{"formula": "α-VIr", "case": "under uniaxial strain of -2.4% in the [010] direction", "xc": "PET-OMat-S (machine-learned potential)", "lowest zone-centre optic mode frequency (negative when imaginary) [cm-1]": 108.0}
{"formula": "stannite Cu2HgSnSe4", "sg": "I-42m", "xc": "GGA-PBEsol", "lowest zone-centre optic mode frequency (negative when imaginary) [cm-1]": 36.12}